Calculated properties

1. bare (10-10) surface of β-Si3N4, etch step Br2(g) → Br (on 1 N) + Br (on 1 Si), with the surface's N-Si parted (Br2 breaking its Br-Br bond), 1.32 nm² supercell: HSE06-D3(BJ)//r²SCAN+rVV10 calculated thin-slab energy gap before the reaction step, taking surface states into account 2.73 eV, pre-reaction highest occupied energy level of the slab with respect to vacuum -5.69 eV, lowest unoccupied level of the slab relative to the vacuum level before reaction -2.96 eV, calculated bandgap of the thin slab with surface states in the adsorbed-product configuration 2.91 eV